{"formula": "fluorite-type PtAl2", "case": "(1 1 1) slab, 10.2 Å film", "xc": "GGA-PBE", "density of states within about 0.2 eV of the Fermi energy [states/eV per atom]": 0.420}
{"formula": "fluorite-type Al2Cu", "sg": "Fm-3m", "case": "(110) surface, 4.1 Å film", "xc": "GGA-PBE", "remark": "doubtful", "density of states within about 0.2 eV of the Fermi energy [states/eV per atom]": 0.497}
{"formula": "K2Au3", "case": "(100) film, about 7 Å thick, with Ag for the outermost Au", "xc": "PBEsol+D3(BJ)", "remark": "doubtful", "density of states within about 0.2 eV of the Fermi energy [states/eV per atom]": 0.306}
{"formula": "monoclinic CoNiSi2", "sg": "P21", "case": "(1 0 0) slab, 8.8 Å film", "xc": "GGA-PBEsol", "density of states within about 0.2 eV of the Fermi energy [states/eV per atom]": 0.563}
{"formula": "monoclinic VSnSe4", "sg": "P2/m", "case": "2D slab, 1 layer", "xc": "PBE+D3(BJ)", "density of states within about 0.2 eV of the Fermi energy [states/eV per atom]": 0.502, "spin polarization near EF [%]": 62.60, "largest single-site spin moment (m_max) [μ_B]": 0.960}
{"formula": "ZrTiSi4", "sg": "Amm2", "case": "(010) surface, 3.6 Å film", "xc": "GGA-PBEsol", "density of states within about 0.2 eV of the Fermi energy [states/eV per atom]": 0.994}
{"formula": "rhombohedral TaNbC2", "sg": "R-3m", "case": "(11-20) slab, 6.3 Å film", "xc": "WC", "density of states within about 0.2 eV of the Fermi energy [states/eV per atom]": 0.416}
{"formula": "rhombohedral Ta2SSe3", "sg": "R3m", "case": "2D slab, 1 layer", "xc": "LDA", "density of states within about 0.2 eV of the Fermi energy [states/eV per atom]": 0.773}
{"formula": "VO2(B)", "sg": "C2/m", "case": "(001) surface, 6.2 Å film", "xc": "r²SCAN", "density of states within about 0.2 eV of the Fermi energy [states/eV per atom]": 0.278, "spin polarization near EF [%]": 100, "largest single-site spin moment (m_max) [μ_B]": 0.835}
{"formula": "orthorhombic TaPtSi2", "sg": "Pmn21", "case": "(1 0 0) slab, 5.2 Å film", "xc": "GGA-PBEsol", "density of states within about 0.2 eV of the Fermi energy [states/eV per atom]": 0.532}
{"formula": "monoclinic Nb4As3P", "sg": "Cm", "case": "(0 1 0) slab, 5.1 Å film", "xc": "WC", "density of states within about 0.2 eV of the Fermi energy [states/eV per atom]": 0.794}
{"formula": "cubic Ta", "sg": "Im-3m", "case": "(1 1 0) slab, 9.3 Å film", "xc": "GGA-PBEsol", "density of states within about 0.2 eV of the Fermi energy [states/eV per atom]": 1.295}
{"formula": "monoclinic IrPtGeSi", "sg": "P21/m", "case": "(0 1 0) slab, 7.2 Å film", "xc": "GGA-PBEsol", "density of states within about 0.2 eV of the Fermi energy [states/eV per atom]": 0.460}
{"formula": "tetragonal Hf3Ge2", "sg": "P4/mbm", "case": "(1 0 0) slab, 7.1 Å film", "xc": "GGA-PBE", "density of states within about 0.2 eV of the Fermi energy [states/eV per atom]": 1.017}
{"formula": "1T-TiSe2", "case": "2D slab, 1 layer", "xc": "GGA-PBE", "density of states within about 0.2 eV of the Fermi energy [states/eV per atom]": 0.301}
{"formula": "tetragonal MgIn", "sg": "P4/mmm", "case": "(1 1 0) slab, 11.6 Å film", "xc": "GGA-PBE", "density of states within about 0.2 eV of the Fermi energy [states/eV per atom]": 0.490}
{"formula": "orthorhombic PtNiCu2", "sg": "Pmm2", "case": "(1 1 0) slab, 8.5 Å film", "xc": "GGA-PBEsol", "density of states within about 0.2 eV of the Fermi energy [states/eV per atom]": 1.105}
{"formula": "Au", "case": "(1 1 1) slab, 9.4 Å film", "xc": "PW91", "density of states within about 0.2 eV of the Fermi energy [states/eV per atom]": 0.304}
{"formula": "orthorhombic TiNbGe4", "sg": "F222", "case": "(1 1 0) slab, 4.3 Å film", "xc": "GGA-PBEsol", "density of states within about 0.2 eV of the Fermi energy [states/eV per atom]": 0.544}
{"formula": "Ti2TaWN2", "sg": "P4mm", "case": "(110) surface, 6.5 Å film", "xc": "GGA-PBEsol", "density of states within about 0.2 eV of the Fermi energy [states/eV per atom]": 0.813}
{"formula": "NiPd", "case": "(110) film, about 8 Å thick ({100} on the underlying cubic axes)", "xc": "GGA-PBEsol", "density of states within about 0.2 eV of the Fermi energy [states/eV per atom]": 1.668, "spin polarization near EF [%]": -73.10, "largest single-site spin moment (m_max) [μ_B]": 0.880}
{"formula": "orthorhombic RuIrO4", "sg": "Cmmm", "case": "(0 1 0) slab, 6.3 Å film", "xc": "GGA-PBEsol", "density of states within about 0.2 eV of the Fermi energy [states/eV per atom]": 0.620}
{"formula": "trigonal TiMoN2", "sg": "P-3m1", "case": "(10-10) slab, 4.9 Å film", "xc": "LDA", "density of states within about 0.2 eV of the Fermi energy [states/eV per atom]": 0.512}
{"formula": "RhGe", "case": "film, in (100) orientation,, about 9 Å thick, with Sb for the outermost Ge", "xc": "LDA", "density of states within about 0.2 eV of the Fermi energy [states/eV per atom]": 0.758}
{"formula": "orthorhombic Mg2Cu", "sg": "Fddd", "case": "(0 1 0) slab, 8.9 Å film", "xc": "r²SCAN", "remark": "doubtful", "density of states within about 0.2 eV of the Fermi energy [states/eV per atom]": 0.381}
{"formula": "RhPd2", "case": "film, in (0001) orientation,, about 14 Å thick ({111} on the underlying cubic axes)", "xc": "GGA-PBEsol", "density of states within about 0.2 eV of the Fermi energy [states/eV per atom]": 2.148}
{"formula": "hexagonal close-packed Al", "case": "(10-10) slab, 14.8 Å film", "xc": "GGA-PBEsol", "remark": "doubtful", "density of states within about 0.2 eV of the Fermi energy [states/eV per atom]": 0.457}
{"formula": "monoclinic Ta5VC6", "sg": "C2/m", "case": "(1 0 0) slab, 6.6 Å film", "xc": "GGA-PBE", "density of states within about 0.2 eV of the Fermi energy [states/eV per atom]": 0.401}
{"formula": "theta-TaN", "sg": "P-6m2", "case": "(11-20) surface, 7.3 Å film", "xc": "LDA", "density of states within about 0.2 eV of the Fermi energy [states/eV per atom]": 0.523}
{"formula": "monoclinic SbVSe4", "sg": "P2/m", "xc": "LDA", "density of states within about 0.2 eV of the Fermi energy [states/eV per atom]": 0.494, "largest single-site spin moment (m_max) [μ_B]": 0.000}
{"formula": "trigonal GeSiC", "sg": "P3m1", "xc": "LDA", "density of states within about 0.2 eV of the Fermi energy [states/eV per atom]": 0.185}
{"formula": "monoclinic NiAl3", "sg": "C2/m", "case": "(0 1 0) slab, 4.2 Å film", "xc": "GGA-PBE", "remark": "doubtful: the average over energy may be far from the value at the Fermi level itself, and can even change the other way", "density of states within about 0.2 eV of the Fermi energy [states/eV per atom]": 0.486}